Computed values

formula & space group & system & method & remark & calculated gap between filled and empty levels [eV] \\
\hline
CrFeSi & F-43m & Bi substituting for Si, 1 in 16 & DFT (r2SCAN) & doubtful: the moment doesn't fit the electron count, so bands are partly filled on this k-mesh & 0.000 \\